compound  symmetry  method  V/N [A^3/atom]
BeGa2SiAs4  I-42m  r2SCAN  20.8
Ca₄Hf₃GeO₁₂  P-1, No. 2  r2SCAN  12.1
Ti3GaC  Cmcm  r2SCAN  14.1
ordered Ge₀.₁₂₅Si₀.₈₇₅N₂  R-3, No. 148  r2SCAN  7.4
AlV3O9  C2/c  r2SCAN  14.5
Sc₄VCr₇B₈C₄  Amm2, No. 38  r2SCAN  9.7
TiTa₂GeC₂  P6₃mc, No. 186  r2SCAN  12.8
Hf₅Al₃N  P6₃/mcm, No. 193  r2SCAN  17.6
Hf₃Ti₃BeGe₂  P-62m, No. 189  r2SCAN  17.2
PbY₂SnTa₂O₁₂  P2/c, No. 13  r2SCAN  12.6
MgIn₂GeN₄  I-42m, No. 121  r2SCAN  13.6
W₃RuB₂  Fmm2, No. 42  r2SCAN  11.9